DFT results

With HSE06 hybrid DFT, we obtain for the (101̄0) surface plane of YSc₂Pd₄In (space group #166) (d_slab = 5.4 Å) a near-Fermi-level density of states (DOS, window half-width ≈ 0.2 eV) of 0.488 states/eV per atom.
With DFT (PBEsol), we obtain for WMn2Ga (space group P4/mmm) a near-Fermi-level density of states (DOS, window half-width ≈ 0.2 eV) of 0.895 states/eV per atom, an average Fermi velocity of 2.021 10⁵ m/s, an electron spin polarization in an energy window around EF of -49.23 %, a GH of 121.8 GPa, a Hill-averaged Young's modulus of 313.3 GPa and a C11 of 411.0 GPa.
With rMS-RPBEl, we obtain for the (0001) surface of IrAl3 (space group P63/mmc) (3.9 Å film) a near-Fermi-level density of states (DOS, window half-width ≈ 0.2 eV) of 1.499 states/eV per atom.
Calculations on the (101) surface plane of Ti₅AlPb₂ (space group #140) (d_slab = 11.6 Å) with HISS yield a near-Fermi-level density of states (DOS, window half-width ≈ 0.2 eV) of 0.573 states/eV per atom.
Calculations on Ca₃Mg₄Y₂ (space group #164) with HISS yield a near-Fermi-level density of states (DOS, window half-width ≈ 0.2 eV) of 0.642 states/eV per atom.
Calculations on the (112̄0) surface plane of TiTaZnC (space group #160) (d_slab = 4.6 Å) with HISS+SOC yield a near-Fermi-level density of states (DOS, window half-width ≈ 0.2 eV) of 0.479 states/eV per atom.
With r2SCAN+D3(BJ), we obtain for the (010) surface plane of AgCu₅ (space group #38) (d_slab = 3.9 Å) a near-Fermi-level density of states (DOS, window half-width ≈ 0.2 eV) of 0.281 states/eV per atom.
With TM, we obtain for the (11-20) surface of MgHf2C (space group R-3m) (4.9 Å film) a near-Fermi-level density of states (DOS, window half-width ≈ 0.2 eV) of 1.111 states/eV per atom.
Calculations on La₂RhSe (space group #166) with r2SCAN meta-GGA yield a near-Fermi-level density of states (DOS, window half-width ≈ 0.2 eV) of 0.613 states/eV per atom and an average Fermi velocity of 4.056 10⁵ m/s.
With DFT (PBEsol), we obtain for the (110) surface plane of Hf₂CrRh (space group #123) (d_slab = 4.5 Å) a near-Fermi-level density of states (DOS, window half-width ≈ 0.2 eV) of 1.013 states/eV per atom, an electron spin polarization in an energy window around EF of -21.72 % and a largest on-site spin moment of 2.051 μB.
Calculations on the (100) surface plane of MgHf₂In₃ (space group #65) (d_slab = 4.2 Å) with r2SCAN meta-GGA yield a near-Fermi-level density of states (DOS, window half-width ≈ 0.2 eV) of 0.904 states/eV per atom.
With DFT (PBEsol), we obtain for the (100) surface plane of NbRuNiAl (space group #119) (d_slab = 8.0 Å) a near-Fermi-level density of states (DOS, window half-width ≈ 0.2 eV) of 0.854 states/eV per atom.
With DFT-LDA, we obtain for the (110) surface plane of PdAl₄Si (space group #141) (d_slab = 8.4 Å) a near-Fermi-level density of states (DOS, window half-width ≈ 0.2 eV) of 0.368 states/eV per atom.
Calculations on the (100) surface plane of CdSnZn₂Te₄ (space group #12) (d_slab = 6.8 Å) with optPBE-vdW yield a near-Fermi-level density of states (DOS, window half-width ≈ 0.2 eV) of 0.271 states/eV per atom.
Calculations on a sheet of MnS2 (space group P63mc) (1 layer) with DFT-LDA yield a near-Fermi-level density of states (DOS, window half-width ≈ 0.2 eV) of 0.454 states/eV per atom, an electron spin polarization in an energy window around EF of -27.02 % and a largest on-site spin moment of 2.582 μB.
Calculations on the (001) surface plane of BaPt₄In₆ (space group #121) (d_slab = 14.9 Å) with HSE12 yield a near-Fermi-level density of states (DOS, window half-width ≈ 0.2 eV) of 0.382 states/eV per atom.
Calculations on Mg₂Sc₂Pt₃ (space group #166) with MS1 yield a near-Fermi-level density of states (DOS, window half-width ≈ 0.2 eV) of 0.535 states/eV per atom.
With r2SCAN meta-GGA, we obtain for the (100) surface plane of AgInBi (space group #71) (d_slab = 4.2 Å) a near-Fermi-level density of states (DOS, window half-width ≈ 0.2 eV) of 0.532 states/eV per atom.
Calculations on the (100) surface plane of BaCuAlSi₂ (space group #119) (d_slab = 4.3 Å) with DFT-LDA yield a near-Fermi-level density of states (DOS, window half-width ≈ 0.2 eV) of 0.517 states/eV per atom.
With DFT (PBEsol), we obtain for the (101) surface plane of Ti₅Co₃Al₂ (space group #123) (d_slab = 11.3 Å) (remark: doubtful: two programs disagree under PBEsol) a near-Fermi-level density of states (DOS, window half-width ≈ 0.2 eV) of 0.993 states/eV per atom.
With r2SCAN+SOC, we obtain for the (001) surface plane of InSn (space group #59) (d_slab = 6.7 Å) a near-Fermi-level density of states (DOS, window half-width ≈ 0.2 eV) of 0.321 states/eV per atom.
Calculations on the (110) surface plane of Ba₅Ag (space group #123) (d_slab = 11.7 Å) with DFT (PBEsol) yield a near-Fermi-level density of states (DOS, window half-width ≈ 0.2 eV) of 1.464 states/eV per atom.
With r2SCAN meta-GGA, we obtain for the (100) surface plane of RuIr₅ (space group #65) (d_slab = 3.8 Å) a near-Fermi-level density of states (DOS, window half-width ≈ 0.2 eV) of 1.859 states/eV per atom.
With r2SCAN meta-GGA, we obtain for the (100) surface of Ti2IrGe2 (space group C2/m) (8.7 Å film) a near-Fermi-level density of states (DOS, window half-width ≈ 0.2 eV) of 0.661 states/eV per atom.